Simulation summary

When SrMgV(PO4)2 (P-1, no. 2) is calculated with r2SCAN+U, the rms displacement at 298 K (Sr, a) is 0.101 Å, the rms displacement at 298 K (Sr, b) is 0.091 Å, the rms displacement at 298 K (Sr, c) is 0.083 Å, the rms displacement at 298 K (Mg, a) is 0.077 Å, the rms displacement at 298 K (Mg, b) is 0.106 Å and the rms displacement at 298 K (Mg, c) is 0.103 Å.
When YMoN3 (Ama2, no. 40) is calculated with DFT (r2SCAN), the rms displacement at 298 K (Y, a) is 0.065 Å, the rms displacement at 298 K (Y, b) is 0.099 Å, the rms displacement at 298 K (Y, c) is 0.081 Å, the rms displacement at 298 K (Mo, a) is 0.056 Å, the rms displacement at 298 K (Mo, b) is 0.058 Å and the rms displacement at 298 K (Mo, c) is 0.061 Å.
When Sr3P3N7 (P2/c) is calculated with DFT (r2SCAN), the rms displacement at 298 K (Sr, a) is 0.075 Å, the rms displacement at 298 K (Sr, b) is 0.089 Å, the rms displacement at 298 K (Sr, c) is 0.085 Å, the rms displacement at 298 K (P, a) is 0.059 Å, the rms displacement at 298 K (P, b) is 0.061 Å and the rms displacement at 298 K (P, c) is 0.059 Å.
When CaMgAu (Pnma, no. 62) is calculated with DFT (r2SCAN), the rms displacement at 298 K (Ca, a) is 0.108 Å, the rms displacement at 298 K (Ca, b) is 0.110 Å, the rms displacement at 298 K (Ca, c) is 0.108 Å, the rms displacement at 298 K (Mg, a) is 0.110 Å, the rms displacement at 298 K (Mg, b) is 0.110 Å and the rms displacement at 298 K (Mg, c) is 0.108 Å.